Calculated properties

crystal  space group  system  functional  remark  minimum optical phonon frequency ω_min at the Γ point (imaginary modes negative) [cm^-1]
cadmium metaarsenate (CdAs2O6)  P-31m, #162  -  GGA-PBEsol  -  133.6
LaRu3Si2  P6/mmm  +3% uniaxial strain along [0001]  MACE-MPA-0 (machine-learned potential)  -  56.14
ordered InP0.8As0.2  R3m, #160  -  GFN1-xTB (tight binding)  -  26.01
gupeiite (triiron silicide)  -  -  GGA-PBE  -  254.1
MgCuP  Pnma, #62  -  DFT-LDA  -  84.96
InBNP  P-6m2, #187  -  PBE+D3(BJ)  -  -138.4
CoAgAl2  P4/mmm  -  GGA-PBEsol  -  90.59
Ta4Al3Ru  Im-3m, #229  -  GGA-PBE  -  -105.5
Mn2PdCdSb2  R3m  -  PET-OMat-S (machine-learned potential)  not the ground state  23.14
Sn3Ge3Si2  P3m1  -  GGA-PBE  -  33.18
Sc2H3P3O9  P63/m  +3.6% biaxial strain in the (0001) plane, other dimensions held  SevenNet-0 (machine-learned potential)  -  75.59
BaZnF2Cl2  R-3m  -  GGA-PBEsol  -  -167.7
IrNiCu2  P4mm, #99  -  SevenNet-l3i5 (machine-learned potential)  -  83.49
Hf6CN3  Pm  -  PET-OMAD-S (machine-learned potential)  -  87.96
YScTa2O8  P2, #3  -  MACE-MPA-0 (machine-learned potential)  -  92.95
CdGe4S5  I4/mmm, #139  -  PET-OMat-S (machine-learned potential)  -  -122.0